First-principles data

PBE predicts that LaAlO3 (No. 8) has a crystal density of 4.853 g/cc, a nearest-neighbor distance averaged over all atoms of 1.902 angstrom, a unit cell dimension a of 12.06 angstrom, a length of lattice vector b of 4.013 angstrom, a cell length c of 6.833 angstrom and a conventional unit-cell parameter β of 117.7 deg. As measured, LaAlO3 (rhombohedral perovskite, R-3c) has a density of 6.51 g/cm³.
PBEsol predicts that LiInSn2O6 (No. 25) has a theoretical bandgap of 0.88 eV.
r2SCAN gives ThGeTe (I4/mmm) (remark: without LO-TO splitting) a highest phonon wavenumber at q = 0 (without LO–TO splitting) of 189 cm⁻¹.
PW91 gives TiNiAl2 (No. 156) (remark: doubtful) an electronic density of states near the Fermi level (within about 0.2 eV) of 0.521 states/eV per atom.